First-principles data

Q: What does G0W0@ωB97X-D3(BJ)//ωB97X-D3(BJ) give for gaseous CI2 (name: diiodomethylene)?
A: The vertical ionization energy from occupied level 7 (counted from the HOMO, degenerate levels as one) is 17.7 eV.

Q: What does G0W0@ωB97X-D3(BJ)//ωB97X-D3(BJ) give for gaseous AsOCl (name: chlorooxoarsenic) (remark: not checked against measurements)?
A: The vertical ionization energy from occupied level 7 (counted from the HOMO, degenerate levels as one) is 25.5 eV and the vertical ionization energy from occupied level 8 (counted from the HOMO, degenerate levels as one) is 30.1 eV.

Q: What does G0W0@ωB97X-D3(BJ)//ωB97X-D3(BJ) give for gaseous Ni(NH2) (name: amidonickel) (remark: not checked against measurements)?
A: The vertical ionization energy from occupied level 7 (counted from the HOMO, degenerate levels as one) is 9.2 eV, the vertical ionization energy from occupied level 8 (counted from the HOMO, degenerate levels as one) is 11.1 eV, the vertical ionization energy from occupied level 9 (counted from the HOMO, degenerate levels as one) is 12.6 eV, the vertical ionization energy from occupied level 10 (counted from the HOMO, degenerate levels as one) is 12.8 eV, the vertical ionization energy from occupied level 11 (counted from the HOMO, degenerate levels as one) is 15.3 eV and the vertical ionization energy from occupied level 12 (counted from the HOMO, degenerate levels as one) is 24.8 eV.

Q: What does G0W0@ωB97X-D3(BJ)//ωB97X-D3(BJ) give for gaseous Bi(OMe) (name: methoxobismuth) (remark: not checked against measurements)?
A: The vertical ionization energy from occupied level 7 (counted from the HOMO, degenerate levels as one) is 14.2 eV, the vertical ionization energy from occupied level 8 (counted from the HOMO, degenerate levels as one) is 15.1 eV, the vertical ionization energy from occupied level 9 (counted from the HOMO, degenerate levels as one) is 17.5 eV, the vertical ionization energy from occupied level 10 (counted from the HOMO, degenerate levels as one) is 18.9 eV, the vertical ionization energy from occupied level 11 (counted from the HOMO, degenerate levels as one) is 21.8 eV and the vertical ionization energy from occupied level 12 (counted from the HOMO, degenerate levels as one) is 29.8 eV.

Q: What does G0W0@ωB97X-D3(BJ)//ωB97X-D3(BJ) give for gaseous Ir(CO)(PF3) (name: carbonyl(trifluorophosphine)iridium) (remark: not checked against measurements)?
A: The vertical ionization energy from occupied level 7 (counted from the HOMO, degenerate levels as one) is 13.1 eV, the vertical ionization energy from occupied level 8 (counted from the HOMO, degenerate levels as one) is 16.1 eV, the vertical ionization energy from occupied level 9 (counted from the HOMO, degenerate levels as one) is 16.5 eV, the vertical ionization energy from occupied level 10 (counted from the HOMO, degenerate levels as one) is 16.6 eV, the vertical ionization energy from occupied level 11 (counted from the HOMO, degenerate levels as one) is 16.8 eV and the vertical ionization energy from occupied level 12 (counted from the HOMO, degenerate levels as one) is 17.7 eV.

Q: What does G0W0@ωB97X-D3(BJ)//ωB97X-D3(BJ) give for gaseous TiF2(NMe2) (name: (dimethylamido)difluorotitanium) (remark: not checked against measurements)?
A: The vertical ionization energy from occupied level 7 (counted from the HOMO, degenerate levels as one) is 14.6 eV, the vertical ionization energy from occupied level 8 (counted from the HOMO, degenerate levels as one) is 15.3 eV, the vertical ionization energy from occupied level 9 (counted from the HOMO, degenerate levels as one) is 15.7 eV, the vertical ionization energy from occupied level 10 (counted from the HOMO, degenerate levels as one) is 16.0 eV, the vertical ionization energy from occupied level 11 (counted from the HOMO, degenerate levels as one) is 16.4 eV and the vertical ionization energy from occupied level 12 (counted from the HOMO, degenerate levels as one) is 20.5 eV.

Q: What does G0W0@ωB97X-D3(BJ)//ωB97X-D3(BJ) give for gaseous RuOCl4 (name: tetrachlorooxoruthenium) (remark: not checked against measurements)?
A: The vertical ionization energy from occupied level 7 (counted from the HOMO, degenerate levels as one) is 13.6 eV, the vertical ionization energy from occupied level 8 (counted from the HOMO, degenerate levels as one) is 14.3 eV, the vertical ionization energy from occupied level 9 (counted from the HOMO, degenerate levels as one) is 15.2 eV, the vertical ionization energy from occupied level 10 (counted from the HOMO, degenerate levels as one) is 17.0 eV, the vertical ionization energy from occupied level 11 (counted from the HOMO, degenerate levels as one) is 17.4 eV and the vertical ionization energy from occupied level 12 (counted from the HOMO, degenerate levels as one) is 25.1 eV.

Q: What does G0W0@ωB97X-D3(BJ)//ωB97X-D3(BJ) give for gaseous BMe(OtBu) (name: (tert-butoxo)(methyl)boron) (remark: not checked against measurements)?
A: The vertical ionization energy from occupied level 7 (counted from the HOMO, degenerate levels as one) is 13.4 eV, the vertical ionization energy from occupied level 8 (counted from the HOMO, degenerate levels as one) is 13.4 eV, the vertical ionization energy from occupied level 9 (counted from the HOMO, degenerate levels as one) is 14.0 eV, the vertical ionization energy from occupied level 10 (counted from the HOMO, degenerate levels as one) is 14.3 eV, the vertical ionization energy from occupied level 11 (counted from the HOMO, degenerate levels as one) is 14.3 eV and the vertical ionization energy from occupied level 12 (counted from the HOMO, degenerate levels as one) is 14.7 eV.

Q: What does G0W0@ωB97X-D3(BJ)//ωB97X-D3(BJ) give for gaseous BCl2(NEt2) (name: dichloro(diethylamino)borane)?
A: The vertical ionization energy from occupied level 7 (counted from the HOMO, degenerate levels as one) is 13.2 eV, the vertical ionization energy from occupied level 8 (counted from the HOMO, degenerate levels as one) is 13.6 eV, the vertical ionization energy from occupied level 9 (counted from the HOMO, degenerate levels as one) is 14.0 eV, the vertical ionization energy from occupied level 10 (counted from the HOMO, degenerate levels as one) is 14.1 eV, the vertical ionization energy from occupied level 11 (counted from the HOMO, degenerate levels as one) is 14.9 eV and the vertical ionization energy from occupied level 12 (counted from the HOMO, degenerate levels as one) is 15.4 eV.

Q: What does G0W0@ωB97X-D3(BJ)//ωB97X-D3(BJ) give for gaseous SiH2(iBu) (name: dihydrido(isobutyl)silicon) (remark: not checked against measurements)?
A: The vertical ionization energy from occupied level 7 (counted from the HOMO, degenerate levels as one) is 12.8 eV, the vertical ionization energy from occupied level 8 (counted from the HOMO, degenerate levels as one) is 13.8 eV, the vertical ionization energy from occupied level 9 (counted from the HOMO, degenerate levels as one) is 14.6 eV, the vertical ionization energy from occupied level 10 (counted from the HOMO, degenerate levels as one) is 15.2 eV, the vertical ionization energy from occupied level 11 (counted from the HOMO, degenerate levels as one) is 15.8 eV and the vertical ionization energy from occupied level 12 (counted from the HOMO, degenerate levels as one) is 16.8 eV.

Q: What does G0W0@ωB97X-D3(BJ)//ωB97X-D3(BJ) give for gaseous Pd(NH2)(hfac) (name: amido(hexafluoroacetylacetonato)palladium) (remark: not checked against measurements)?
A: The vertical ionization energy from occupied level 7 (counted from the HOMO, degenerate levels as one) is 12.7 eV, the vertical ionization energy from occupied level 8 (counted from the HOMO, degenerate levels as one) is 14.5 eV, the vertical ionization energy from occupied level 9 (counted from the HOMO, degenerate levels as one) is 14.5 eV, the vertical ionization energy from occupied level 10 (counted from the HOMO, degenerate levels as one) is 15.0 eV, the vertical ionization energy from occupied level 11 (counted from the HOMO, degenerate levels as one) is 15.4 eV and the vertical ionization energy from occupied level 12 (counted from the HOMO, degenerate levels as one) is 15.6 eV.

Task: estimate the G0W0@ωB97X-D3(BJ)//ωB97X-D3(BJ) result for gaseous InCl(NH2) (name: amidochloroindium) (remark: not checked against measurements).
Answer: vertical ionization energy from occupied level 7 (counted from the HOMO, degenerate levels as one) 14.0 eV, vertical ionization energy from occupied level 8 (counted from the HOMO, degenerate levels as one) 14.6 eV, vertical ionization energy from occupied level 9 (counted from the HOMO, degenerate levels as one) 16.3 eV, vertical ionization energy from occupied level 10 (counted from the HOMO, degenerate levels as one) 23.7 eV, vertical ionization energy from occupied level 11 (counted from the HOMO, degenerate levels as one) 24.6 eV and vertical ionization energy from occupied level 12 (counted from the HOMO, degenerate levels as one) 25.1 eV